compound	space group	case	functional	remark	result
Y4PSe2S	No. 10	substitutional antimony impurity at the phosphorus site, 1 in every 4 substituted	rVV10	-	density of states within about 0.4 eV of the Fermi level 0.403 states/eV per atom
BiAuBaSe3	No. 11	-	WC	-	hole mass (harmonic mean over directions) 1.189 m_e
Au5Pd4	No. 139	-	r2SCAN	-	lattice constant a 8.585 Å; lattice constant c 3.985 Å; density 15.95 g/cm³; mean distance to the nearest neighbour 2.825 Å; shortest distance between two atoms 2.824 Å
ScRuCoP2	I-4m2	-	PBEsol	-	density of states within about 0.2 eV of the Fermi level 0.440 states/eV per atom; shear modulus (Hill average) 99.59 GPa; Young's modulus (Hill average) 256.1 GPa; elastic constant C11 328.8 GPa; elastic constant C12 133.2 GPa; elastic constant C13 129.7 GPa
CsCd4P3	P4/mmm	neutral Cd interstitial, 32-atom cell	HSE06	-	calculated widest gap near the Fermi level 0.625 eV; calculated gap between filled and empty levels 0.000 eV
NaBC	No. 187	-	r2SCAN	-	bulk modulus 143 GPa
GaZr3N2	No. 194	substitutional aluminum impurity at the gallium site, 1 in every 6 substituted	HSE06	-	substitution energy 0.20 eV
Zn5Hf4Sc	No. 123	(110) facet, 9.2 Å thick	r2SCAN	-	work function 4.20 eV
Ag3Fr3Sb2	No. 166	substitutional cadmium impurity at the silver site, 1 in every 12 substituted	MS-B86bl	-	calculated widest gap near the Fermi level 1.335 eV; calculated gap between filled and empty levels 0.000 eV
SnCa2S2O2	No. 55	-	MACE-MPA-0 (machine-learned potential)	-	bulk modulus 74 GPa
ZrAgAl	Cmcm	(100) surface, 9.3 Å film	LDA	doubtful: it includes the strain energy of another functional's geometry	surface energy 1.90 J/m²
ordered WGe0.5Si1.5	No. 11	-	HSE03+SOC	-	calculated band gap 0.00 eV
ZnInNO	Pmc21	Sn substituting for In, 1 in 8	r2SCAN	-	lattice constant a 3.456 Å; lattice constant b 5.814 Å; lattice constant c 5.475 Å; mean distance from the doped site to its 4 nearest neighbours 2.053 Å; change in volume per atom 0.584 %
Nb4TaSe2S2	No. 12	substitutional bromine impurity at the sulfur site, 1 in every 6 substituted	WC	doubtful: it includes the strain energy of another functional's geometry	substitution energy 2.03 eV
TiHfSc4O10	No. 38	-	SCAN	doubtful: it includes the strain energy of another functional's geometry	energy of mixing from Sc2TiO5 and Sc2HfO5 in the Cmcm structure 1.559 meV/atom
Sn3Co2	No. 194	-	PBEsol	-	elastic constant C33 167.7 GPa; elastic constant C44 85.76 GPa; Poisson's ratio (Hill average) 0.305; longitudinal speed of sound in a polycrystal 4.666 km/s; transverse speed of sound in a polycrystal 2.470 km/s; elastic Debye temperature 313.5 K